Calculated properties

Compound; Space group; System; Theory; Remark; Result
TiSe2; Pbcn; -2.4% biaxial strain in the (001) plane, other dimensions held; GGA-PBEsol; without LO-TO splitting; highest Γ-point phonon frequency 335 cm^-1
V4Ir6AlIn; I4/mmm; -; PET-OMat-S (machine-learned potential); -; heat of formation -0.47 eV atom⁻¹